Compound & Space group & System & Method & Substitutional energy [eV] \\
\hline
Sc2TiGa9 & P4/mmm & Al substituting for Ga (site 4 of 4), 1 in 18 & DFT-PBEsol & 0.02 \\